PET-MAD, anharmonic (SCPH), static frequency at 300 K, on a structure that the potential relaxed and DFT didn't run on tungsten dinitride (WN2) (space group P6422), temperature: 300 finished: static-limit frequency of the softest q = 0 optical phonon at 300 K from SCPH with a machine-learned force field = -23 cm⁻¹